Compound & Case & Method & Remark & Wave number (harmonic) [cm^-1] \\
\hline
bare Ru(0001) & band of the antisymmetric Mo-Cl stretch of Cl bonded to Mo and Ru (one mode per cell) at the reacting site after the step MoCl3* → MoCl2* + Cl* (earlier: MoCl5 dissociates at its bond to Cl, then the fragment gives Cl to the face), 1.0 nm² cell & rev-vdW-DF2 & such values missed their lab check in r2SCAN+rVV10; other bonds also changed, which the equation doesn't show; the product may have lower forms & 345 \\